HSE06+D3 gives Cl1 N1 O2 Rb2 (No. 31) an average volume per atom of 25.4 A^3/atom.

an optimally tuned hybrid (PBE-based, with a spin-orbit correction) predicts that Ra2LuSbO6 (Fm-3m) has a calculated band gap indirectness (E_dir − Eg) from the optimally tuned hybrid of 0.00 eV.

r2SCAN+rVV10 predicts that Cs2SiP2 (Ibam) has a ΔHf of -0.64 eV per atom.

PBEsol, quasi-harmonic to first order gives Bi5 La3 Ti1 (No. 193) an average linear thermal expansion coefficient from 300 to 1000 K calculated with PBEsol of 14.4 10⁻⁶/K, an average linear thermal expansion coefficient at 300 K (PBEsol) of 14.2 10⁻⁶/K, a PBEsol Grüneisen parameter γ at 300 K of 1.80 and a thermal pressure coefficient αK_T at 300 K (PBEsol) of 2.56 MPa/K.

r2SCAN+rVV10 predicts that Pt3ZnAl5 (I-4m2) has a ΔHf of -0.83 eV per atom.

HSE06 hybrid DFT gives MgZnSn2O6 (R3) an average volume per atom of 11.3 A^3/atom.

r2SCAN+rVV10 predicts that F2 Ga1 H2 N1 (No. 63) has a calculated minimum vertical gap between the valence and conduction bands of 5.61 eV.

DFT (PBEsol) gives Au2 Si2 Sr1 (No. 139) an e-ph-limited resistivity at 300 K, minimised over current direction of 11.52 μΩ·cm, an electrical resistivity anisotropy ratio (max/min) of 1.57, a phonon-limited electrical resistivity at 77 K from the Ziman formula of 2.72 μΩ·cm, a temperature coefficient of the phonon-limited resistivity at 300 K of 0.36 % per K, a Drude relaxation time at 300 K of 10.2 fs and a DFT-PBEsol intraband plasma frequency of 5.63 eV.

r2SCAN meta-GGA predicts that Hf1 Si1 Ti1 (No. 139) has a magnetization M of 0.00 μB/atom.

r2SCAN meta-GGA gives TbAgS2 (P-421m) a mass density of 6.24 g/cm3 and a signed distance to the hull of all other phases (positive above) of -16 meV atom⁻¹.

rVV10 predicts that ZrCl3 (P63/mcm) has a magnetization M of 0.00 μB/atom.

r2SCAN+rVV10 gives Cl4 In1 Tl3 (No. 25) a calculated minimum vertical gap between the valence and conduction bands of 1.99 eV.